Compound	Functional	Remark	Rate per path of hopping in the second easiest direction (25 °C) [s⁻¹]	Rate per path of hopping in the second easiest direction (100 °C) [s⁻¹]	Rate per path of hopping in the second easiest direction (250 °C) [s⁻¹]	Rate per path of hopping in the second easiest direction (400 °C) [s⁻¹]
a single Al adatom on W(100)	transition-state theory on PBEsol with r2SCAN+rVV10's prefactor	the same calculation in r2SCAN+rVV10 missed its lab check on barriers	1.5e-16	9.1e-11	0.00035	1.5
a single Y adatom on bare RuAl(110)	transition-state theory on RPBE with rev-vdW-DF2's prefactor	the same calculation in r2SCAN+rVV10 missed its lab check on barriers	2.5	620	330000	1.1e+07
Pd_1 on Rh(110)	transition-state theory on RPBE with PBEsol's prefactor	the same calculation in r2SCAN+rVV10 missed its lab check on barriers	1.1e-06	0.0051	80	17000
a single Cl adatom on bare rutile TiO2(110)	transition-state theory on HSE06//r2SCAN+rVV10 with r2SCAN+rVV10's prefactor	the same calculation in r2SCAN+rVV10 missed its lab check on barriers; it may desorb before it hops; the program warned about an electronic state; may depend on the cell and k-mesh; depends on the slab's thickness	430000	1e+07	3.6e+08	2.6e+09
single Fe adatom on uncoated AlN(10-10)	transition-state theory on r2SCAN+rVV10	this method missed its lab check on barriers	9.8e-11	3.7e-06	0.62	490
one palladium atom adsorbed on the bare (001) face of β-phase Mo2N	transition-state theory on RPBE with rev-vdW-DF2's prefactor	the same calculation in r2SCAN+rVV10 missed its lab check on barriers	1.4e-09	2.7e-05	2.0	1000
Pt_1 on Mo(100)	transition-state theory on PBEsol	the same calculation in r2SCAN+rVV10 missed its lab check on barriers; a lower route may have been missed	8.7e-07	0.0043	71	15000
isolated Ru adatom on Co(0001) covered with 0.25 ML of I	transition-state theory on r2SCAN+rVV10 with RPBE's prefactor	not checked against measurements; the search for paths was incomplete; the added element's arrangement is assumed; the prefactor is assumed, and may be tenfold off	3.3e+06	5.3e+07	1.3e+09	7.2e+09